Computed values

Calculations on the reaction O-H* + Hf(NMe2)4 → O-Hf(NMe2)3* + HNMe2 (Hf(NMe2)4 = tetrakis(dimethylamido)hafnium) at a full inhibitor layer of trimethoxy(phenyl)silane (bound by SiPh(OMe)3 + H* → SiC8H11O2* + CH4O; 2.1 per nm²), less one molecule per cell, on amorphous SiO2 with 4.1 OH per nm² (1.45 nm² cell) with r2SCAN+rVV10 (remark: an unconfirmed saddle; one patch of a glass that a learned potential made; the reference layer relaxed to a lower form; the slab has a lower form) yield a Bader atomic charge of the O atom taking part in the reaction, at the transition state of -1.50 e, a Bader atomic charge of the H atom taking part in the reaction, at the transition state of 0.64 e, a Bader atomic charge of the Hf atom taking part in the reaction, at the transition state of 2.42 e and a Bader atomic charge of the N atom taking part in the reaction, at the transition state of -1.25 e.